{"formula": "bare Mo(110)", "case": "surface Mo atom (bonded to H and 10 Mo, and to Si of the adsorbate; level with the adsorbate-free surface's top heavy atom) beside reacted Si(nPr)(OMe)3 (split into C5H13O2Si (on Mo) and CH3O (on Mo)), coverage 0.65 per nm²", "xc": "r2SCAN+rVV10", "remark": "other products may be lower", "internuclear distance of the molybdenum-hydrogen bond [Å]": 2.12, "minimum Mo–Mo bond length [Å]": 2.62, "longest Mo-Mo bond distance [Å]": 3.23, "surface–adsorbate Mo–Si bond length [Å]": 2.75}